Simulation summary

1. SrBaAl2 in Amm2, orthorhombic: HSE06 formation energy from the elements -0.17 eV/atom
2. Pb3Cd2SeTe4 in R-3m, rhombohedral: PBEsol formation energy from the elements -0.36 eV/atom
3. Au3Cu in P4/mmm, tetragonal: PBEsol formation energy from the elements -0.04 eV/atom [lab value: Au3Cu (phase not stated): formation enthalpy -16.1 kJ/mol (298 K)]
4. GeSn2Se6 in C2/m, monoclinic: rVV10 formation energy from the elements -0.22 eV/atom
5. Cs2AuI in R-3m: vdW-DF2 formation energy from the elements -1.31 eV/atom
6. YIr2B2C in I4/mmm, tetragonal: AM05+SOC (remark: doubtful: it includes the strain energy of another functional's geometry) formation energy from the elements -0.55 eV/atom
7. Sb2OSTe in C2/m, monoclinic: BEEF-vdW formation energy from the elements -0.58 eV/atom
8. SrCa5O6 in C2/m, monoclinic: PBEsol formation energy from the elements -2.99 eV/atom
9. Sn2S3 in P-3m1: rVV10 formation energy from the elements -0.51 eV/atom [lab value: Sn2S3 (orthorhombic, Pnma): formation enthalpy -263.6 kJ/mol (298 K)]
10. Hf3Zr in Pm-3m: rev-vdW-DF2 formation energy from the elements 0.02 eV/atom
11. PtVTe3S in P3m1, trigonal: rVV10 formation energy from the elements -0.41 eV/atom
12. V2CGa in R-3m, rhombohedral: r2SCAN formation energy from the elements -0.54 eV/atom
13. Ca2AuO2I in R-3m, rhombohedral: r2SCAN formation energy from the elements -2.14 eV/atom
14. La2RhCuC in P4/mmm, tetragonal: vdW-DF2 formation energy from the elements -0.48 eV/atom
15. RaPbSO6 in P312: r²SCAN+rVV10 formation energy from the elements -1.47 eV/atom
16. SbAl3BAs5 in R3m: PBEsol formation energy from the elements -0.01 eV/atom
17. Ca3In2Sn in Cmmm, orthorhombic: r2SCAN formation energy from the elements -0.62 eV/atom
18. SnSi9 in R3m: PBEsol formation energy from the elements 0.07 eV/atom
19. BaRh2GeP in I4mm, tetragonal: BEEF-vdW formation energy from the elements -0.88 eV/atom
20. HBiS2 in C2/m: r²SCAN+D3(BJ) formation energy from the elements -0.36 eV/atom
21. Pb4Se3Te in R-3m, rhombohedral: PET-MAD-S 1.6 (machine-learned potential) formation energy from the elements -0.64 eV/atom
22. CsK2InCl6 in R3, rhombohedral: r²SCAN+rVV10+SOC formation energy from the elements -1.97 eV/atom
23. SbInSe3 in R3c, rhombohedral: MACE-MPA-0 (machine-learned potential) formation energy from the elements -0.32 eV/atom
24. In2BNSb2 in Cm, monoclinic: r²SCAN+SOC formation energy from the elements 0.08 eV/atom